{"formula": "wurtzite GaN", "sg": "#186", "case": "substitutional boron impurity at the gallium site next to a substitutional manganese impurity at the gallium site, charge -1, C1 symmetry, local vibrational mode: the 2nd highest of 7", "xc": "DFT (r2SCAN)", "remark": "may lie within the host's longitudinal optical band", "angle between the c axis and the displacement of the defect B atom [deg]": 38}